First-principles data

DFT-LDA gives the (010) surface of orthorhombic MgSiN2 (space group Pna21) (16.2 Å film) an ionization potential (IP) of 5.77 eV.

GGA-PBEsol predicts that P substituting for Te in SnGeSeTe (space group R3m) (1 in 7) has a lattice parameter a of 4.141 angstrom, a lattice constant c of 20.49 angstrom, a ⟨d_NN⟩ (dopant site, 3-fold coordination) of 2.527 angstrom and a volume change per atom of -3.225 %.